First-principles data

[r2SCAN + T-matrix and Boltzmann transport] 4H-SiC, Ga_C center, 4H polytype, hexagonal (h) C site, charge -1, no free-carrier scattering, 1e20 defects/cm³ (remark: this method missed its lab check on dopants that give free carriers; the defect's scattering is probably a little low): κ_lat perpendicular to c at 300 K = 182 W/(m K), κph(300 K) along c = 163 W/(m K)